Crystal & Space group & Case & Functional & Remark & Result \\
\hline
ZrWMo$_2$N$_4$ & P2/m & +1.5% uniaxial deformation along [010] & RPBE & - & density of states within about 0.2 eV of the Fermi level 0.465 states/eV per atom \\
TaCu & P6$_3$/mmc & - & vdW-DF2 & doubtful & density of states within about 0.2 eV of the Fermi level 0.528 states/eV per atom; mean Fermi velocity 2.984 10⁵ m/s \\
CaSnPb$_2$ & P4/mmm & - & DFT-r2SCAN & - & density of states within about 0.2 eV of the Fermi level 0.330 states/eV per atom \\
TiNbCN & R3m & on the lattice of ZrNbCN & DFT-PBE & - & density of states within about 0.2 eV of the Fermi level 0.398 states/eV per atom; mean Fermi velocity 5.544 10⁵ m/s \\